According to PBEsol, SrZrPI(11-20) (R3m) (4.0 Å thick layer) has a surface energy of 0.75 J/m².

At the MACE-MPA-0 (machine-learned potential) level, Ir3CuAl4(110) (P4/mmm) (4.2 Å thick layer) shows a surface energy of 1.79 J/m².

According to SevenNet-0 (machine-learned potential), ZrNiAuAl(10-10) (P-3m1) (14.7 Å thick layer) has a surface energy of 1.59 J/m².

According to PBEsol, Pt2AgGa2(100) (P4/mbm) (3.7 Å thick layer) has a surface energy of 1.60 J/m².

According to HSE06, Ca2CdAsSb(100) (Cmc21) (8.8 Å thick layer) has a surface energy of 0.78 J/m².

According to PET-OMat-S (machine-learned potential), MoRh2(001) (Pnma) (8.2 Å thick layer) has a surface energy of 2.69 J/m².

At the HSE06 level, the (100) surface of Zr2Zn3 (Fdd2) (4.6 Å film) (remark: doubtful: it includes the strain energy of another functional's geometry) shows a surface energy of 1.55 J/m².

At the SevenNet-0 (machine-learned potential) level, the (100) surface of ScNi2Al2 (P4/nmm) (5.7 Å film) shows a surface energy of 1.41 J/m².

According to HSEsol+SOC, BaIrPdIn2(100) (P4/nmm) (9.3 Å thick layer) (remark: doubtful: it includes the strain energy of another functional's geometry) has a surface energy of 0.88 J/m².

At the r²SCAN+rVV10+SOC level, the (100) surface of Hf2AlSi2 (Immm) (5.7 Å film) shows a surface energy of 2.16 J/m².

At the AM05 level, the (001) surface of Zr2ZnC (Cmcm) (4.5 Å film) (remark: doubtful: it includes the strain energy of another functional's geometry) shows a surface energy of 1.87 J/m².

According to HSE06, the (100) surface of CsNaPtAs2 (Cmcm) (10.2 Å film) has a surface energy of 0.31 J/m².